Computed values

Q: What does r²SCANh give for monoclinic Ag16Be7NiGe8S32 [C2]?
A: The volume is 20 Å³ per atom.

Task: estimate the r²SCAN+rVV10 result for orthorhombic Ca3Bi2O7 [Cmc2_1].
Answer: volume 15 Å³ per atom